YAgKBr₅ in C2/c by r2SCAN+rVV10 → valence-band separation Ev1 − Ev2 0.06 eV
RbGeBr₂Cl in P4/mmm by r2SCAN+rVV10 → valence-band separation Ev1 − Ev2 2.55 eV
monoclinic dysprosia by DFT-r2SCAN → valence-band separation Ev1 − Ev2 0.01 eV
Sn₂ZrCu₂S₅ in C2/m by DFT-r2SCAN → valence-band separation Ev1 − Ev2 0.73 eV
La₂SrSe₄ in I4̄2d by r2SCAN+rVV10 → valence-band separation Ev1 − Ev2 0.00 eV
NdRbSe₄ in P4/nbm by r2SCAN+rVV10 → valence-band separation Ev1 − Ev2 0.68 eV
BiCa₃Br₃ in Pm3̄m by r2SCAN+rVV10 → valence-band separation Ev1 − Ev2 0.00 eV
Pb2In2Si2O9 in Pna21 by DFT-r2SCAN → valence-band separation Ev1 − Ev2 0.00 eV